First-principles data

formula  case  functional  remark  result
a free-standing (001) film of 2 cation layers cut from monoclinic (P21/c) ZrO2  bare  r²SCAN+rVV10  not checked against measurements; it may have no barrier to the lower form; only metastable  effective coordination number in cation layer 1 (counted from the surface, mean of both faces) 4.8
free-standing slab model of the (110) surface of polar orthorhombic Pmn2_1 HfO$_2$ containing 5 cation layers  indexed on a 3.4 × 5.1 × 3.8 Å cell, with 4 H2O taken up on each face per 47 Å² cell  r²SCAN+rVV10  not checked against measurements  effective coordination number in cation layer 1 (counted from the surface, mean of both faces) 6.6; effective coordination number in cation layer 2 (counted from the surface, mean of both faces) 6.7; effective coordination number in cation layer 3 (counted from the surface, mean of both faces) 6.7
unsupported 8-cation-layer (101) slab cleaved from ferroelectric o-Hf$_{0.5}$Zr$_{0.5}$O$_2$ (Pca21)  polar axis c, Hf and Zr in alternate planes, at -3% biaxial strain, bare, faces named by its polarization as cut  r²SCAN+rVV10  not checked against measurements; the film left that phase as it relaxed, and what it became depends on the search  effective coordination number in cation layer 1 (counted from the polarization's positive face) 4.8; effective coordination number in cation layer 2 (counted from the polarization's positive face) 6.3; effective coordination number in cation layer 3 (counted from the polarization's positive face) 6.3; effective coordination number in cation layer 4 (counted from the polarization's positive face) 6.3; effective coordination number in cation layer 5 (counted from the polarization's positive face) 6.2; effective coordination number in cation layer 6 (counted from the polarization's positive face) 6.2